Computed values

one W atom adsorbed on two Zn monolayers grown pseudomorphically on Cu(111) by transition-state theory on RPBE with r²SCAN+rVV10's prefactor (remark: not checked against measurements; the adatom is metastable, as it's lower once it enters or rearranges the surface; functionals disagree on its spin; the added element's arrangement is assumed) -> jump rate per path along the easiest diffusion direction at 25 °C 0.0023 s⁻¹, jump rate per path along the easiest diffusion direction at 100 °C 2.7 s⁻¹, jump rate per path along the easiest diffusion direction at 250 °C 8800 s⁻¹, jump rate per path along the easiest diffusion direction at 400 °C 770000 s⁻¹
single-atom Cr on monolayer h-BN by transition-state theory on PBEsol (remark: the same calculation in r2SCAN+rVV10 missed its lab check on barriers; the search for paths was incomplete; a saddle lies slightly off the traced path; the prefactor is assumed, and may be tenfold off; only a scale, as the barrier is under 3 kT) -> jump rate per path along the easiest diffusion direction at 25 °C 2e+12 s⁻¹, jump rate per path along the easiest diffusion direction at 100 °C 3.2e+12 s⁻¹, jump rate per path along the easiest diffusion direction at 250 °C 5.7e+12 s⁻¹, jump rate per path along the easiest diffusion direction at 400 °C 8.5e+12 s⁻¹
isolated Mo adatom on Al(111) with 25% In in the top layer by transition-state theory on PBEsol (remark: not checked against measurements; a lower route may have been missed; a lower site may have been missed; the adatom is metastable, as it's lower once it enters or rearranges the surface; functionals disagree on its spin; the added element's arrangement is assumed; the prefactor is assumed, and may be tenfold off) -> jump rate per path along the easiest diffusion direction at 25 °C 15 s⁻¹, jump rate per path along the easiest diffusion direction at 100 °C 4100 s⁻¹, jump rate per path along the easiest diffusion direction at 250 °C 2.6e+06 s⁻¹, jump rate per path along the easiest diffusion direction at 400 °C 1e+08 s⁻¹
isolated Co adatom on Ta(110) with 25% Sb in the top layer by transition-state theory on RPBE with r²SCAN+rVV10's prefactor (remark: not checked against measurements; the adatom is metastable, as it's lower once it enters or rearranges the surface; the adatom is partly embedded, or the surface buckles under it; functionals disagree on its spin; the added element's arrangement is assumed) -> jump rate per path along the easiest diffusion direction at 25 °C 0.075 s⁻¹, jump rate per path along the easiest diffusion direction at 100 °C 45 s⁻¹, jump rate per path along the easiest diffusion direction at 250 °C 64000 s⁻¹, jump rate per path along the easiest diffusion direction at 400 °C 3.6e+06 s⁻¹